Computed values

crystal & symmetry & case & method & remark & result \\
\hline
dissociation of adsorbed IrCl(CO)$_{3}$ into adsorbed Ir(CO)$_{3}$ and Cl on CH$_{3}$-precovered Ir(111) (5.8 CH$_{3}$ per nm²) & - & 1.03 nm² cell & harmonic transition-state theory on r2SCAN+rVV10//rev-vdW-DF2 & the same calculation in rev-vdW-DF2 missed its lab check on clean surfaces' barriers; no saddle, as the path falls straight to the products; may be too fast, as any rise to the separated fragments isn't counted & log10 of the reactive uptake coefficient at 300 °C, excluding site blocking by the layer 0.0 \\
(112)[1-10] symmetric tilt grain boundary in C11b WSi2 & - & pulled along its normal at 0 K with the lateral lattice held, 42-site bicrystal 4.5 Å across at its narrowest with boundaries 14 Å apart, 450 eV cutoff & DFT-r2SCAN & not checked against measurements; usually a few % past an instability & maximum normal stress in a first-principles tensile test 23.6 GPa \\
H loss from SiH$_{4}$* to give SiH$_{3}$* and H* on the Si-terminated (10$\bar{1}$2) facet of TaSi$_{2}$ already carrying 9.2 Cl adatoms per nm² & - & 1.53 nm² cell & RPBE//rev-vdW-DF2 & the layer has a lower arrangement that the search missed; the surface itself rearranges; the layer rearranges into a higher form than its reference, and a lower one may exist; may include a further rebuilding of the surface; the layer is metastable; the top lies below the separated reactants or products & energy of the activated complex relative to the reactant in the gas phase 1.75 eV \\
Ti (titanium) & P6$_{3}$/mmc, hexagonal & freestanding 1.78 nm thick membrane with (10$\bar{1}$1) surface orientation, made, 16 atomic layers, both faces Ti-terminated and cut 0.37 Å above the next layer & DFT-r2SCAN & this method missed its lab check on elements' work functions; magnetic here, unlike the bulk, perhaps spuriously & WF 4.02 eV \\
HfO$_{2}$/SiO$_{2}$/Si(001) & - & O atom (bonded to 2 Si at 1.61 to 1.65 Å with an angle of 148°; 2.2 Å from the defect's centre; 1.1 Å into the amorphous SiO2 from the Si/SiO2 interface at the channel's upper face) at an O vacancy (charge 0; 0.1 Å into the amorphous SiO2 from the Si/SiO2 interface at the channel's upper face) in a stack & HSE06 ΔSCF & atoms' shifts narrowly missed their lab check; one small model of the interface & ΔE$_{B}$(O 1s) relative to the average inside the defect-free amorphous SiO$_{2}$ on the upper channel surface -0.59 eV \\
InP (indium(III) phosphide) & F$\bar{4}$3m, cubic & ordered alloy with Be substituting for 1 of 8 In atoms, neutral In7BeP8 cell of symmetry F-43m, in shear on (111) along [11-2], other stresses relaxed & DFT-r2SCAN & - & deformation energy (21% strain in shear) 67.3 meV atom⁻¹; deformation energy (24.5% strain in shear) 88.8 meV atom⁻¹; deformation energy (28% strain in shear) 112.2 meV atom⁻¹; deformation energy (31.5% strain in shear) 137.1 meV atom⁻¹; deformation energy (35% strain in shear) 163.0 meV atom⁻¹; deformation energy (38.5% strain in shear) 189.8 meV atom⁻¹ \\
hydroxylated α-cristobalite SiO$_{2}$(101) with 4.9 single silanols per nm² & - & etch step (*NH)3SiF + HF(g) + NH3(g) → (*NH)2SiF2 + *NH2 + NH3(g) (HF breaking the Si-N back bond, with NH3 as the proton's relay; NH in place of three of the site's O neighbours), 1.63 nm² cell & rev-vdW-DF2//r2SCAN+rVV10 & r2SCAN+rVV10 missed its lab check on barriers; a higher saddle may lie on the way; the saddle covers only a later part of the step; the saddle covers only part of the step & activation barrier relative to the adsorbed state 1.06 eV; transition-state energy vs. reactants at infinite separation -0.49 eV; E$_{TS}$ − E$_{products}$(ads) 0.50 eV; largest cumulative energy rise from any state to a later one on the reaction and desorption pathway 1.16 eV \\
BN (boron nitride) & F$\bar{4}$3m, cubic & Mo$_{\mathrm{i}}$, neutral, 1e20 defects/cm³ & PBEsol (partly with r2SCAN force constants) + T-matrix and Boltzmann transport & the same calculation in r2SCAN missed its lab check; from a small supercell, whose images affect the defect strongly & lattice thermal conductivity at 300 K with defect scattering from force-constant changes only (defect mass neglected) 203 W/(m K) \\
amorphous indium gallium zinc oxide with an atomic ratio of In:Ga:Zn = 1:4:1 & - & Zn atom (bonded to 4 O; to 5 O without the defect; 2.39 Å from the defect) at an O vacancy (charge +2; the missing O was bonded to 2 Ga and 1 Zn; nearest metals Ga at 2.3 Å, Zn at 2.4 Å, Ga at 2.6 Å, Ga at 3.5 Å and Ga at 3.6 Å) & DFT-r2SCAN & such values missed their lab check; a learned potential made the glass & zinc-67 quadrupolar coupling C_Q 32.9 MHz; quadrupolar asymmetry parameter η$_{Q}$ 0.50 \\
cubic ZnS (F-43m) with Cl on 1.56% of the S sites (4.0×10²⁰ cm⁻³) & - & periodic array of neutral dopants, at the undoped r2SCAN lattice, no spin-orbit coupling & DFT-r2SCAN & the same calculation in HSE06 missed its lab check & calculated change in E$_{g}$ on adding as many electrons to the undoped host in jellium -0.009 eV; shift of the absorption edge to higher energy in the dopant-free host with the same number of extra electrons in jellium 0.786 eV; electron optical mass in the jellium-doped pure host at equal carrier density 0.359 m₀; unscreened plasma energy E$_{p}$ of the undoped host with an equal conduction-electron density on a uniform positive background 1.24 eV \\
F$_{2}$ on the Si$_{0.5}$Ge$_{0.5}$(100) surface bearing OH on Si and H on Ge of every dimer in the alternate-side configuration & - & coverage 0.82 per nm², reacted: split into 2 × F (on Si), 1 F-F bond opened & HSE06-D3//r2SCAN+rVV10 & not checked against measurements; one random arrangement of the alloy & E$_{ads}$ for reactive adsorption from the gas phase (negative if exothermic) -7.84 eV \\
amorphous indium gallium zinc oxide with an atomic ratio of In:Ga:Zn = 2:1:3 & - & O atom (bonded to 1 In and 3 Zn at 1.89 to 2.27 Å), defect-free, quenched sample 3 & HSE06 on r2SCAN geometries & such values missed their lab check; a learned potential made the glass & C_Q (e²qQ/h) of ¹⁷O 2.02 MHz \\